[HSE06] NiAs-type SnCu (P6₃/mmc, hexagonal), As atom occupying a Cu lattice site, x_As = 25%: average DOS within approximately ±0.4 eV of the Fermi level = 0.349 states/eV per atom
[PBEsol] ordered AlP₀.₅Sb₀.₅ (Pmn2₁, orthorhombic): atomic volume = 24.5 Å³ per atom
[HSE06] Pt8Sb (I4/mmm): average DOS within approximately ±0.2 eV of the Fermi level = 0.786 states/eV per atom
[evGW0@PBEsol] K₄SnPbSe₂Te₂ (Pm, monoclinic): theoretical energy gap = 1.94 eV
[rev-vdW-DF2] TaNbCSe2 (P3m1), sheet, 2 layers: cleavage energy = 0.44 J m⁻²
[vdW-DF2] BaNiGe (Pnma, orthorhombic), In atom occupying a Ge lattice site, 1 out of 8: average DOS within approximately ±0.4 eV of the Fermi level = 0.643 states/eV per atom
[PBEsol] Cu₅GaAl₂ (I4/mmm, tetragonal), (100) face, d_slab = 10.5 Å: average DOS within approximately ±0.2 eV of the Fermi level = 0.291 states/eV per atom
[r2SCAN+SOC] BaPd2SnSb (P21/m) (remark: doubtful): average DOS within approximately ±0.2 eV of the Fermi level = 0.446 states/eV per atom
[PET-OMat-S (machine-learned potential)] GdCo₉Si₂ (I4₁/amd, tetragonal): bulk modulus B0 = 159 GPa
[r2SCAN+D3(BJ)] VOBr₂I (C2/m, monoclinic): density = 4.758 g/cc, mean NN distance = 2.215 angstrom, lattice parameter along the a axis = 13.48 angstrom, b lattice parameter = 3.589 angstrom, c = 11.53 angstrom, ∠(a, c) of the conventional cell = 117.8 degrees
[PBEsol+D3] Cd₄Zn₃S₆Se (R3m, rhombohedral), neutral vacancy on the S sublattice (site 5 of 6), 42 atoms per supercell, pure elements as reference (remark: doubtful: it includes the strain energy of another functional's geometry): E_form = 5.15 eV
[HSE06] MnAu₂Zn (Fm3̄m, cubic), (110) face, d_slab = 4.4 Å: magnetization M = 1.17 μ_B/atom
[PBEsol] rhombohedral barium bismuthate, P atom occupying an O lattice site, 1 out of 18: energy of substitution = 4.73 eV
[HSE06] Ba₃CaCo₂Na₂N₂ (Fmmm, orthorhombic): average DOS within approximately ±0.4 eV of the Fermi level = 0.426 states/eV per atom
[rMS-RPBEl] Ca₃Pd₄Al₄ (I4̄2m, tetragonal): average DOS within approximately ±0.4 eV of the Fermi level = 0.469 states/eV per atom
[r2SCAN] AgCd2GaSe4 (I-42m), Sb substituting for Se, 1 in 16: theoretical HOMO-LUMO energy gap ΔEHL = 0.039 eV
[optB88-vdW] Ni₂CuIn (I4/mmm, tetragonal), (100) face, d_slab = 3.8 Å: theoretical energy gap = 0.00 eV
[r2SCAN+SOC] Au2CuSn (R3m), Zn substituting for Au (11-fold site), 12.5% Zn: average DOS within approximately ±0.4 eV of the Fermi level = 0.331 states/eV per atom
[r2SCAN+rVV10] La₂Ni₃PtSi₂Ge₂ (I2₁2₁2₁, orthorhombic): average DOS within approximately ±0.4 eV of the Fermi level = 0.551 states/eV per atom, mixing energy relative to La₂Ni₃PtGe₄ and La₂Ni₃PtSi₄ in the P4̄m2 structure = 2.888 meV atom⁻¹
[r2SCAN] Ba₈Au₂P (C2/m, monoclinic), (110) face, d_slab = 15.9 Å: mean NN distance = 3.153 angstrom, distance between the top and bottom atomic planes of the slab = 14.62 angstrom, shortest interatomic distance = 3.078 angstrom
[r2SCAN] Mn₄GaC₂As (P6̄m2, hexagonal), (112̄0) face, d_slab = 7.3 Å (remark: doubtful): work function Φ = 4.41 eV
[r2SCAN+rVV10] YMn₃Al₂Ga₂O₁₂ (C2/m, monoclinic) (remark: not the ground state): atomic volume = 9.5 Å³ per atom
[HSE06] Ba4PBiO (I4mm), (100) surface, 12.8 Å film (remark: doubtful: it includes the strain energy of another functional's geometry): γ_surf = 0.54 J m⁻²
[HSE06+D3(BJ)] niobium diselenide (Cm, monoclinic): average DOS within approximately ±0.4 eV of the Fermi level = 0.596 states/eV per atom